First-principles data

Compound & Symmetry & System & Theory & Remark & Result \\
\hline
Sn3Ge3SeS2Te3 & Cm & - & DFT (PBEsol) & - & Hill shear modulus 28.45 GPa; polycrystalline Young's modulus (Hill) 70.04 GPa; highest Γ-point phonon frequency of the simulation cell 190.5 1/cm; formation energy referenced to the R3m phases of SnGeSeTe and SnGeSTe 1.639 meV atom⁻¹; Poisson's ratio (Voigt–Reuss–Hill average) 0.231; v$_{L}$ (polycrystal) 3.695 km s⁻¹ \\
ZrHf$_{3}$O$_{8}$ & I$\bar{4}$2m & neutral lithium at an interstitial site, calculated in a cell of 24 atoms & DFT (PBEsol) & - & highest spin moment of any atom 0.177 μB \\
Fe$_{4}$SbAs$_{3}$S$_{4}$ & P1 & - & DFT (PBEsol) & doubtful & m$_{e}$* 1.12 m₀ \\
Ag$_{3}$NaLi$_{4}$S$_{4}$ & P$\bar{4}$3m & - & DFT (PBE) & - & D$_{calc}$ 3.768 g/cm^3; average nearest-neighbor distance ⟨d$_{NN}$⟩ 2.607 Å; unit-cell parameter a 6.050 Å; mean nearest-neighbour (NN) distance of silver for a coordination number of 4 2.608 Å; mean nearest-neighbour (NN) distance of sodium for a coordination number of 4 2.657 Å \\